{"compound": "amorphous SiO2 surface with 4.1 OH groups per nm²", "system": "band of the bend of OH bonded to Si (mixed with the Si-O stretch of OH bonded to Si; motion of the slab's own bonds; the higher in wavenumber of 2 such; one mode per cell) at the reacting site before the step O-H* + SiH2I2 → O-SiH2I* + HI, 1.5 nm² surface cell", "method": "r2SCAN+rVV10", "remark": "one small patch, and a learned potential made the glass; less sure, as it couples to atoms that were held", "contribution of the assigned motion to the band [%]": 61}